Computed values

Compound & Space group & Case & Method & Remark & ΔE$_{sub}$ [eV] \\
\hline
MgCu4Bi & F-43m & Pt substituting for Cu, 1 in 16 & BLYP & doubtful: it includes the strain energy of another functional's geometry & -0.88 \\
tetragonal Al$_{3}$NiPt$_{2}$ & P$\bar{4}$m2, #115 & substitutional zinc impurity at the platinum site, 1-in-8 replacement & r2SCAN+rVV10 & doubtful: it includes the strain energy of another functional's geometry & 2.27 \\
triclinic Hf$_{2}$S$_{4}$Se$_{2}$Zr & P1, #1 & substitutional titanium impurity at the zirconium site, 1-in-4 replacement & r2SCAN+D3(BJ)-ATM & - & 1.01 \\
wolframite-type GaO$_{4}$Ta & - & substitutional silver impurity at the gallium site, 1-in-4 replacement & r2SCAN+D3(BJ) & - & 6.26 \\